Computed values

With r2SCAN meta-GGA, we obtain for BaScNi4P4 (space group P4/mmm) an average volume of barium atoms by Bader partitioning of 24.6 Å3, an average volume of scandium atoms by Bader partitioning of 10.7 Å3, an average volume of nickel atoms by Bader partitioning of 11.7 Å3 and an average volume of phosphorus atoms by Bader partitioning of 18.3 Å3.
Calculations on Rh2O3(II)-type aluminum(III) oxide with r2SCAN meta-GGA yield an average volume of aluminum atoms by Bader partitioning of 3.2 Å3 and an average volume of oxygen atoms by Bader partitioning of 11.7 Å3.
With r2SCAN+U, we obtain for Sr2AlWO6 (space group I4/mmm, tetragonal) an average volume of strontium atoms by Bader partitioning of 15.2 Å3, an average volume of aluminum atoms by Bader partitioning of 3.2 Å3, an average volume of tungsten atoms by Bader partitioning of 9.3 Å3 and an average volume of oxygen atoms by Bader partitioning of 12.4 Å3.
Calculations on Rb6Mn3Br14 (space group P3) with r2SCAN+U+rVV10 yield an average volume of rubidium atoms by Bader partitioning of 28.4 Å3, an average volume of manganese atoms by Bader partitioning of 13.2 Å3 and an average volume of bromine atoms by Bader partitioning of 42.3 Å3.
Calculations on ZrIn2 (space group I41/amd) with r2SCAN meta-GGA yield an average volume of zirconium atoms by Bader partitioning of 17.8 Å3 and an average volume of indium atoms by Bader partitioning of 24.3 Å3.
Calculations on Ag2BiSbSe4 (space group I-4m2) with r2SCAN meta-GGA yield an average volume of silver atoms by Bader partitioning of 20.3 Å3, an average volume of bismuth atoms by Bader partitioning of 23.0 Å3, an average volume of antimony atoms by Bader partitioning of 22.5 Å3 and an average volume of selenium atoms by Bader partitioning of 27.3 Å3.
With r2SCAN+rVV10, we obtain for BaSnS3 (space group Cmcm, orthorhombic) an average volume of barium atoms by Bader partitioning of 24.6 Å3, an average volume of tin atoms by Bader partitioning of 15.2 Å3 and an average volume of sulfur atoms by Bader partitioning of 27.4 Å3.
Calculations on Cs2KP (space group P6_3/mmc, hexagonal) with r2SCAN+rVV10 yield an average volume of cesium atoms by Bader partitioning of 41.8 Å3, an average volume of potassium atoms by Bader partitioning of 25.5 Å3 and an average volume of phosphorus atoms by Bader partitioning of 52.4 Å3.